Simulation summary

Task: estimate the r²SCAN result for HfOsSi (space group Ima2) (axes c < a < b).
Answer: lattice constant a 7.382 Å, lattice constant b 11.429 Å and lattice constant c 6.635 Å

Q: What does PBEsol give for hydrogen atoms randomly occupying carbon lattice sites in cubic TaC (space group Fm-3m) (defect-to-lattice-site ratio 5.8:100, corresponding to 12% of the carbon positions)?
A: The typical distance from H to the nearest H is 3.15 Å, the typical distance from H to the nearest C is 3.03 Å, the typical distance from H to the nearest Ta is 2.08 Å, the typical distance from C to the nearest C is 3.11 Å, the typical distance from C to the nearest Ta is 2.18 Å and the typical distance from Ta to the nearest Ta is 3.08 Å.

Task: estimate the HISS result for the Nb_Hf–V_O complex in m-HfO2 (O site with 3 Hf ligands, mean bond length 2.08 Å, net spin moment 1 μB when the charge is -2 and 2 μB when it is -3, metastable geometry at charge -2) (remark: a lower electronic state was found; the spin is unsure; such values missed their lab check).
Answer: relaxation energy (charge -2, from the geometry of charge -3) 0.80 eV, Huang Rhys factor (charge -2, from the geometry of charge -3) 27, effective phonon energy (charge -2, along the -2/-3 configuration coordinate) 22 meV, relaxation energy (charge -3, from the geometry of charge -2) 1.05 eV, Huang Rhys factor (charge -3, from the geometry of charge -2) 33 and effective phonon energy (charge -3, along the -2/-3 configuration coordinate) 26 meV

Q: What does r²SCAN (VASP) give for W substituting for Ru at an intrinsic stacking fault (ISF) on (111) in cubic Ru (space group Fm-3m) (remark: not checked against measurements)?
A: The segregation energy (on the site nearest the fault plane, negative if bound) is 0.033 eV and the segregation energy (on the lowest site near the fault, negative if bound) is -0.011 eV.